First-principles data

| formula | symmetry | theory | result |
|---|---|---|---|
| Ge1 Pb3 Se4 | P4/mmm | r²SCAN | mass density 7.518 g cm⁻³; mean nearest-neighbor separation 2.946 Å; length of lattice vector a 4.286 Å; c 12.14 Å; Se-site bond length averaged over the 6 nearest neighbours 3.033 Å |
| Be3Hg2ZnTe6 | P3m1 | GGA-PBE | mass density 6.196 g cm⁻³; mean nearest-neighbor separation 2.558 Å; length of lattice vector a 4.261 Å; c 21.47 Å; Be-site bond length averaged over the 4 nearest neighbours 2.539 Å |
| indium aluminum phosphide (In$_4$AlP$_5$) | R3m | GGA-PBEsol | mass density 4.373 g cm⁻³; mean nearest-neighbor separation 2.486 Å; length of lattice vector a 4.098 Å; c 50.22 Å; P-site bond length averaged over the 4 nearest neighbours 2.511 Å |
| lithium sulfide (Li$_8$S) | Immm | GGA-PBEsol | mass density 0.787 g cm⁻³; mean nearest-neighbor separation 2.489 Å; length of lattice vector a 6.690 Å; b-axis length 7.374 Å; c 7.495 Å; mean radius of the first coordination shell around the lithium site 3.029 Å |